With PBE0-D3(BJ), we obtain for the gas-phase reaction PtCl2(cod) → PtCl(cod) + Cl (cod: 1,5-cyclooctadiene) a d(Pt-Cl) to the leaving ligand in the reactant of 2.287 Å, a total Wiberg-Mayer bond order to the leaving ligand of 0.53, a relaxed bond force constant k_relaxed for the bond that dissociates of 216 N/m, a Bader fragment charge of the leaving ligand before dissociation of -0.49 e and a non-ZPE-corrected dissociation energy to fragments in their unrelaxed geometries of 382 kJ mol⁻¹.